Calculated properties

kochkarite (PbBi4Te7) (P-3m1), neutral Bi vacancy (site 2 of 2), 36-atom cell, from the pure elements by PBEsol+D3 (remark: doubtful: it includes the strain energy of another functional's geometry) => ΔEf 2.98 eV
cubic GaAs, neutral interstitial As (As_i), As-rich case, periodic cell with 32 atoms by PBE+D3(BJ) (remark: doubtful: it includes the strain energy of another functional's geometry) => ΔEf 3.36 eV
Ge2SiN4 (I-42d), neutral interstitial Li atom (Li_i), 28-atom supercell, referenced to the pure elements by GGA-PBE => ΔEf 2.66 eV
Al3PAsSb (P3m1), neutral As-on-P antisite defect (AsP), 24-atom supercell, referenced to the pure elements by PBE+D3(BJ) (remark: doubtful: it includes the strain energy of another functional's geometry) => ΔEf 0.16 eV